Simulation summary

rev-vdW-DF2 predicts that the (100) surface of Cu2HfS3 (P21/m) (18.1 Å film) has an EA of 4.57 eV.